Simulation summary

compound, system, theory, remark, ground-state q_Bader(As) [e], "Bader charge on core-ionised As, counting the hole's positive charge [e]"
"GaAs(100)-(2×2), ending in As dimers with one H each", "surface As atom (bonded to 2 Ga and As; 0.2 Å below the adsorbate-free surface's top heavy atom) beside reacted SiMe3(NMe2) (turned into C5H16NSi (with H from the slab, with no bond to the surface)), adsorbed at an areal density of 0.78/nm²", r2SCAN on r2SCAN+rVV10 geometries, other products may be lower, -0.58, -0.65